{"compound": "bare wurtzite ZnO(10-10)", "system": "Cl atom (in Cl3Si; bonded to Si; Cl-Si 2.07 Å; one of 2 alike) of the adsorbed product of the step Si2Cl6 → SiCl3* + SiCl3* (SiCl3 = trichlorosilyl), coverage 0.75 per nm²", "method": "PBEsol ΔSCF on r2SCAN+rVV10 geometries", "remark": "its lab check passed, but had no case like this; the product may have lower forms", "Cl 2p3/2 binding energy (referenced to the vacuum level of the adsorbate-free surface, calibrated to one measured line) [eV]": 204.51}
{"compound": "dissociation of adsorbed CHCHC into adsorbed CHC and CH on the Si-terminated Mo5Si3(110) surface", "method": "optB88-vdW//rev-vdW-DF2", "remark": "not checked against measurements", "reaction energy at infinite separation of the adsorbed species [eV]": 0.08}
{"compound": "H-Ge(111) surface with each top Ge atom singly terminated", "system": "etch step (*Ge)SiH2Cl + HF(g) + H2O(g) → *GeH + H2O(g) + SiH2ClF(g) (HF breaking the last Si-Ge back bond, with H2O as the proton's relay), in-plane cell area of 1.25 nm²", "method": "r2SCAN+rVV10", "remark": "not checked against measurements", "total binding energy of the two coadsorbed reactants relative to the free molecules and surface (negative if bound) [eV]": -0.82, "energy of the separated products relative to the separated reactants [eV]": -0.96, "reaction energy from separated reactants to adsorbed products [eV]": -1.40, "energy cost of releasing both volatile products from the surface into the gas phase [eV]": 0.44}
{"compound": "an O vacancy in amorphous In-Ga-Sn oxide (In:Ga:Sn = 4:1:1)", "method": "DD-PBE0", "remark": "a learned potential made the glass; not checked against measurements; only 6 of 24 sites gave a value; in r2SCAN it would probably ionise first at most sites; a larger cell would probably lower r2SCAN's barrier at some sites", "SD over sites of the lowest one-hop vacancy diffusion barrier, charge state 0 [eV]": 0.99}
{"compound": "the reaction HCl* → Cl* + H* on Si-terminated MnP-type RhSi(011) (axes b < a < c) precovered with 8.8 Cl per nm²", "system": "1.58 nm² cell", "method": "harmonic transition-state theory on r2SCAN+rVV10//rev-vdW-DF2", "remark": "the same calculation in rev-vdW-DF2 missed its lab check on clean surfaces' barriers; the saddle has no imaginary mode on a rigid slab", "base-10 logarithm of the forward reaction rate constant in s⁻¹ at 200 °C": 7.5, "base-10 logarithm of the forward reaction rate constant in s⁻¹ at 300 °C": 8.4, "base-10 logarithm of the forward reaction rate constant in s⁻¹ at 400 °C": 9.0, "base-10 logarithm of the per-site reverse rate constant in s⁻¹ at 300 °C and unit coverages": 2.4}
{"compound": "bare Ni(111)", "system": "ordered monolayer of the carboxylic acid C13H23F3O2 (R-COOH → RCOO* + ½ H2, R = 12,12,12-trifluorododecyl), 3.21 molecules per nm², 1 per cell", "method": "r2SCAN+rVV10 on rev-vdW-DF2 geometries", "remark": "not checked against measurements", "ΔE_rxn per molecule (vs uncoated surface + gas, negative if favourable) [eV]": -2.10, "WF of the uncoated surface [eV]": 5.02}
{"compound": "CO adsorbed on Ru/Si-terminated CsCl-type RuSi(110) precovered with 6.2 CO per nm²", "system": "A = 0.97 nm²", "method": "rev-vdW-DF2", "shortest interfacial C–Ru bond, adsorbate C to surface Ru [angstrom]": 1.90, "internal C-O bond length of the adsorbate [angstrom]": 1.15}
{"compound": "aqueous AlCl2(H2O)-SbH2 + HBr reaction (Al–Sb cleavage, AlSb cluster model)", "system": "direct reaction with 1 M pre-associated etchant without forming an adduct, 3 extra explicit solvent waters", "method": "LC-ωPBE-D3(BJ)/SMD//B3LYP-D4", "remark": "this method missed its lab check; the change with temperature is unreliable; the metal has fewer neighbors than in many solids, so may react far more easily than its film; the metal may hold too few waters; ωB97M-V's barriers on metals are below measured ones", "log10 of the reaction rate per bond in 1/s from the Eyring equation at 80 °C with the preassociated etchant complex at 1 M": 5.7}
{"compound": "amorphous gallium-zinc oxide (5:1 Ga:Zn)", "system": "Ga atom (neighbours O at 1.75, 1.81, 1.96 and 2.07 Å; nearest metal Ga at 3.02 Å; 2.22 Å from the defect) at an O vacancy (charge +2; the missing O was bonded to 2 Ga and 2 Zn; nearest metals Ga at 2.2 Å, Ga at 2.4 Å, Zn at 2.5 Å, Zn at 2.8 Å and Ga at 3.4 Å)", "method": "r2SCAN", "remark": "such values missed their lab check; a learned potential made the glass", "quadrupole interaction constant C_Q of the ⁷¹Ga nucleus [MHz]": -43.1, "electric field gradient asymmetry parameter": 0.78}
{"compound": "hydroxylated anatase TiO2(001), with 4.7 terminal OH per nm²", "system": "reaction OH* + MeOH → OMe* + H2O (surface group's replacement), 1.28 nm² cell", "method": "transition-state theory on RPBE//r2SCAN+rVV10", "remark": "not checked against measurements", "log₁₀ of the first-order rate constant for reaction from the adsorbed state, in s⁻¹, at 300 °C": 4.8, "log₁₀ of the first-order rate constant for reaction from the adsorbed state, in s⁻¹, at 400 °C": 6.1}
{"compound": "near-interface Si_C defect in SiO2/4H-SiC(1-100)", "system": "2.1 Å past interface 2 into 4H-SiC, position bonded to 4 silicon atoms", "method": "HSE06", "remark": "one site in one model; shallow levels aren't counted; includes a wider rearrangement of the stack; its rebonding leaves an atom further out short of a bond; its depth differs with its charge", "lowest-formation-energy charge state with the Fermi level at the valence band edge of 4H-SiC [e]": 4, "stable charge state for E_F at the 4H-SiC conduction band minimum [e]": 0.00}
{"compound": "near-interfacial V_O defect with one S atom added, a-HfO2 on a-InGaZnO4", "system": "0.0 Å deep in a-HfO2, measured from interface 1", "method": "HISS", "remark": "one site in one model; a metastable level in HSE06; the glass itself may hold the carrier; the passivant doesn't stay bonded at the defect; the defect moves or rebonds away from this site; includes a wider rearrangement of the stack; the same calculation in HSE06 missed its lab check", "ε(+6/+5) − E_VBM, a-InGaZnO4 [eV]": 3.46}
{"compound": "cubic Al (aluminum)", "space_group": "#225", "system": "substitutional Fe on the Al site at the 1/2⟨110⟩ 60° dislocation, 1/2⟨110⟩(111) slip system, dislocation line along ⟨110⟩, one defect every 8.5 Å along the dislocation", "method": "RPBE on PBEsol geometries", "remark": "the same calculation in r2SCAN missed its lab check", "dislocation binding energy E_b (E_b > 0 means attraction) [eV]": 0.31}
{"compound": "In–As oxidation reaction between HO2⁻ and the In(OH)2(H2O)–AsH2 molecular cluster model of InAs in aqueous solution", "system": "3 further explicit waters, etchant at 1 mol/L, a second alternative to the lowest path found, multistep oxidation", "method": "r2SCAN-D4/SMD//B3LYP-D4", "remark": "this method missed its lab check; the metal has fewer neighbors than in many solids, so may react far more easily than its film; the metal may hold too few waters; ωB97M-V's barriers on metals are below measured ones", "maximum Gibbs energy rise from the reactants or any minimum to a later transition state at 25 °C [kJ/mol]": 69.8}
{"compound": "amorphous In-Ga oxide (In:Ga = 3:1)", "system": "O vacancy with one H 2.6 Å away (charge 0; as H on metal; the missing O was bonded to 2 In and 1 Ga; the metals nearest to the vacant site are Ga at 1.9 Å, In at 2.3 Å, In at 2.3 Å, Ga at 3.0 Å and In at 3.4 Å)", "method": "r2SCAN", "remark": "not checked against measurements; a learned potential made the glass; this form is never the stable one in HSE06", "standard deviation of the full EPR spectrum due to In, Ga and H hyperfine splittings [mT]": 90.8, "second-moment width √M_2 of the full In, Ga and H ESR hyperfine envelope omitting the nucleus with the largest share of M_2 [mT]": 27.5, "participation ratio (PR) of the spin density as a fraction of a roughly 180-atom cell": 0.032}
{"compound": "CdS", "space_group": "F-43m", "system": "in shear on (111) along [1-10], other stresses relaxed", "method": "r2SCAN", "shortest Cd–S bond length at peak stress among bonds present in the unstrained crystal [angstrom]": 2.54, "largest separation of initially neighbouring cadmium and sulfur atoms at the highest stress reached [angstrom]": 2.59}
{"compound": "Be-doped rock-salt CaO (1 Be replacing Ca in 16 formula units)", "system": "relaxed to zero stress, R3m symmetry, referred to the pseudocubic cell with a ≤ b ≤ c", "method": "PBEsol", "remark": "the same calculation in r2SCAN+rVV10 missed its lab check", "wavenumber of the soft transverse optical phonon polarised along a [cm^-1]": 261, "polar soft-mode frequency ω_SM along b [cm^-1]": 261, "soft-mode frequency (E ∥ c) [cm^-1]": 261, "proportion of the ionic dielectric response along a arising from the soft phonon": 0.19, "soft-mode fraction of the ionic dielectric constant along b": 0.19, "soft-mode fraction of the ionic dielectric tensor component ε_ion,cc": 0.19}
{"compound": "gas-phase reaction Nb(N(CH3)2)5 + CH3OH → Nb(N(CH3)2)4(CH3O) + HN(CH3)2", "method": "r2SCAN-D4//ωB97X-D3(BJ)", "remark": "the same calculation in ωB97M-V missed its lab check on activation energies", "enthalpy of the singlet transition state relative to the separated reactants at 298 K [kJ/mol]": -18.9}
{"compound": "(100) surface of HfF4", "system": "ligand transfer F* + SiBr4 → Br* + SiFBr3, which hands Br to a top Hf atom (originally bonded to 6 F), cell area 1.52 nm²", "method": "r2SCAN+rVV10", "remark": "this method missed its lab check on barriers; a more strongly bound state lies off this path; the product has a lower form", "largest cumulative energy rise from any state to a later one on the reaction and desorption pathway [eV]": 0.82}
{"compound": "α-cristobalite SiO2(101) with 4.9 single silanols per nm²", "system": "band of the Si-O stretch of O bonded to Hf and Si (mixed with the Hf-O stretch of O bonded to Hf and Si; one mode per cell) at the reacting site before the step O-HfCl3* + H2 → O-HfHCl2* + HCl (earlier: HfCl4 binds at O-H and loses Cl as HCl), 1.6 nm² cell", "method": "PBEsol", "remark": "not checked against measurements; rough, from few k-points", "absolute IR intensity A per cell (E ∥ surface, both directions summed) [km/mol]": 300}
{"compound": "amorphous indium-gallium oxide (1:2 In:Ga)", "system": "O atom (of those within 4 Å) whose 1s level changes most at an O vacancy holding one H (charge -1; with two electrons trapped on metals)", "method": "r2SCAN", "remark": "such values missed their lab check; a learned potential made the glass; some sites may ionize in a larger cell; some sites aren't minima in HSE06; some sites include a lasting rearrangement of the glass; most sites are probably less stable than at charge +1", "¹⁷O C_Q magnitude (mean of 25 sites) [MHz]": 4.59, "unsigned ¹⁷O QCC (C_Q), min. over 25 sites [MHz]": 1.94, "maximum magnitude of the ¹⁷O quadrupolar coupling constant C_Q over 25 sites [MHz]": 6.25, "1σ spread in the magnitude of C_Q(¹⁷O) across 25 sites [MHz]": 1.24, "mean absolute value of C_Q(O-17) over the 5 sites bonded to 3 Ga [MHz]": 5.19, "mean absolute nuclear quadrupole coupling constant C_Q of oxygen-17 across the 6 sites bonded to 2 indium and 1 gallium neighbours [MHz]": 4.81}
{"compound": "the reaction Al(CH3)2Cl* → Al(CH3)Cl* + CH3* on Al-terminated Al3Ti(110) precovered with 3.6 N(CH3)2 per nm²", "system": "1.4 nm² cell", "method": "harmonic transition-state theory on optB88-vdW//rev-vdW-DF2", "remark": "the same calculation in rev-vdW-DF2 missed its lab check on clean surfaces' barriers; the layer rearranges into a higher form than its reference, and a lower one may exist; no saddle, as the path falls straight to the products; may be too fast, as any rise to the separated fragments isn't counted", "common logarithm of the reaction probability per surface collision from the gas phase at 300 °C, layer blocking not included": -3.1}
{"compound": "tin adatom on hafnium (0001)", "method": "r2SCAN+rVV10", "remark": "this method missed its lab check on barriers; the slab's magnetism may be an artefact", "lowest hopping diffusion barrier [eV]": 0.191}
{"compound": "step CH3OH* → CH3O* + H* on hfac-precovered Rh(111) (1.3 hfac/nm²)", "system": "1.57 nm² cell, hfac: hexafluoroacetylacetonate", "method": "harmonic transition-state theory on r2SCAN+rVV10//rev-vdW-DF2", "remark": "the same calculation in rev-vdW-DF2 missed its lab check on clean surfaces' barriers; the barrier may be too high, as the path starts above the reactants' lowest state; any barrier to entering the layer is left out; the slab's lower magnetic state isn't used", "common logarithm of the reaction probability per surface collision from the gas phase at 300 °C, layer blocking not included": -2.1}
{"compound": "isolated h-BN monolayer", "system": "one impact of a neutral 5 eV Cl atom, incident along the surface normal, aim point 0.1 Å from the topmost B, trajectory 0.10 Å from a top B and 1.38 Å from a top N, T = 0 K, depth measured down from the topmost host atom (negative above)", "method": "r2SCAN molecular dynamics", "remark": "one trajectory, not a mean", "instantaneous separation r between the projectile and its nearest neighbour at 118.5 fs [angstrom]": 3.35}
{"compound": "a 2-atom Bi cluster on 4H-SiC(0001), with one H on each top Si atom", "system": "lowest flat-lying form", "method": "r2SCAN+rVV10", "shortest Bi-Bi internuclear distance in the cluster [angstrom]": 2.67, "nearest-neighbor distance to a surface H atom [angstrom]": 3.24, "total Bader charge of the cluster [e]": 0.04, "total Hirshfeld spin moment of the cluster [Bohr magnetons]": 0.0, "cluster–support adhesion energy, E_adh (gas-phase cluster fixed in the adsorbed geometry as reference, positive for binding) [eV]": 0.25}
{"compound": "Au_n cluster (n = 2) adsorbed on a 1T-phase PtSe2 monolayer", "system": "lowest-energy isomer identified, without surface reaction", "method": "HSE06+D3(BJ)//r2SCAN+rVV10", "remark": "the same calculation in r2SCAN+rVV10 missed its lab check", "E_b/n relative to isolated adatoms (positive = attractive) [eV]": 0.50, "dissociation energy for loss of one atom as an isolated adatom [eV]": 1.00, "average binding energy per atom of the supported cluster, free-atom reference (positive = bound) [eV]": 1.89}
{"compound": "zircon (ZrSiO4)", "system": "v_O, +1 charge state, S = 1/2, symmetry close to Cs", "method": "DD-PBE0 on HSE06 geometries", "remark": "this charge is never the stable one", "integrated spin density summed over all O sites [electrons]": 0.34, "integrated spin density summed over all Si sites [electrons]": 0.53, "integrated spin density summed over all Zr sites [electrons]": 0.14}
{"compound": "one He atom on free-standing graphene with a 16-atom hole (four rings, fused as in pyrene) whose 10 rim atoms each carry one F", "method": "HSE06-D3(BJ) on r2SCAN+rVV10 geometries", "remark": "r2SCAN+rVV10 missed its lab check on the few such cases measured", "physisorption energy E_phys (negative if exothermic) [eV]": -0.029}
{"compound": "AlN (aluminum nitride)", "system": "(Ti_Al + Y_Al) complex, lowest-energy configuration for each charge state", "method": "r2SCAN", "remark": "not checked against measurements", "relaxation volume ΔV_rel of the +1 charge state, Fermi energy at the valence band edge [Å3]": 15.4, "relaxation volume for q = +1, E_F at the CBM [Å3]": 22.1, "biaxial strain coefficient of the formation energy ((001) plane, tensile strain positive) in charge state +1, Fermi energy at the valence-band maximum [meV/%]": -286, "strain derivative of the defect formation energy for uniaxial stress along [100] (tensile strain positive), charge state +1, E_F at the VBM, minimum over defect orientations [meV/%]": -105, "maximum strain derivative of the defect formation energy over orientations, uniaxial tension along [100], charge state +1, Fermi level at the VBM [meV/%]": -96}
{"compound": "H* on Al/Rh-terminated RhAl(110) bearing 7.9 H* per nm²", "system": "A = 1.01 nm²", "method": "rev-vdW-DF2", "remark": "this method missed its lab check on clean surfaces", "energy of formation from H2(g) [eV]": -0.04, "ΔΔE_ads vs. clean surface (positive = weaker binding) [eV]": 0.45}
{"compound": "bare MgO(100) surface", "system": "ordered monolayer of the alcohol C18H38O (R-OH → RO* + H*, R = octadecyl, H* on a surface anion), packing density 3.25 molecules/nm², 2 per supercell", "method": "BEEF-vdW on rev-vdW-DF2 geometries", "remark": "this kind of calculation missed its lab check; such changes were mostly too negative; protons moved, so the layer isn't quite the equation's product", "ΔWF upon coating (vacuum-level offset, band bending not included) [eV]": 0.06}